formula, symmetry, system, theory, remark, result
magnesium lanthanum germanide (Mg3La4Ge), "P4/mmm, tetragonal", "Pb-on-Mg substitution (14-fold site), 1/12 substitution", HSE06, -, substitution energy -1.3 eV
A15 Nb3Pt, -, "Ta-on-Pt substitution, 1/8 substitution", LDA, -, density of states within about 0.4 eV of the Fermi level 1.021 states/eV per atom
Bi4Se3O4, Amm2, "Sn substituting for Bi (site 1 of 3), 8.33% Sn", r²SCAN, doubtful, net spin moment of the cell 0.000 μB; largest spin moment on one atom 0.000 μB
Zn5CdS2SeTe3, "Cm, monoclinic", -, Stillinger-Weber (force field), -, shear modulus (Hill average) 31.74 GPa; Young's modulus (Hill average) 83.28 GPa; highest zone-centre vibration of the computed cell 424.8 cm⁻¹; energy of mixing from Cd6S2SeTe3 and Zn6S2SeTe3 in the Cm structure -9.509 meV/atom; Poisson's ratio (Hill average) 0.312; longitudinal speed of sound in a polycrystal 4.699 km/s
Mg3Y3Au2Cu, P31m, -, r²SCAN+D3(BJ)+SOC, -, density of states within about 0.4 eV of the Fermi level 0.707 states/eV per atom
calcium cobalt antimonide (CaCoSb2), "P4/nmm, tetragonal", "(100) facet, 8.5 Å thin film", r²SCAN+rVV10, -, magnetic moment 0.5 μB per atom
Zr4Ag3Pd5Sn4, P-43m, -, MACE-MPA-0 (machine-learned potential), doubtful: the cell and its end members may not have kept one structure, energy of mixing from ZrPd2Sn and ZrAg2Sn in the Fm-3m structure -19.98 meV/atom
Y2CN2O2, P-3m1, "(11-20) surface, 7.4 Å film", optB86b-vdW, -, electron affinity 2.0 eV